Simulation summary

r2SCAN+rVV10 gives the band of the torsion of OH bonded to Si (mixed with the bend of OH bonded to In; one mode per cell) at the reacting site before the step In-O-H* + HfCl4 → In-O-HfCl3* + HCl (earlier: InMe3 binds at O-H and loses Me as CH4, then H2O replaces the grafted group's Me with OH, releasing CH4 (twice)) on α-cristobalite SiO2(101) with 4.9 single silanols per nm² (1.6 nm² cell) (remark: less sure, as it couples to atoms that were held) a contribution of the assigned motion to the band of 54 %.